DFT results

Formula & Space group & Method & Np 6d orbital occupancy per atom & DOS-weighted average of E − E$_{VBM}$ over occupied Np 6d states [eV] & Np 5f orbital occupancy per atom & DOS-weighted average of E − E$_{VBM}$ over occupied Np 5f states [eV] & O 2p orbital occupancy per atom & DOS-weighted average of E − E$_{VBM}$ over occupied O 2p states [eV] \\
\hline
TlBa$_2$NpO$_6$ & C2/m & DFT-r2SCAN & 1.8 & -3.69 & 3.5 & -2.51 & 4.8 & -2.51 \\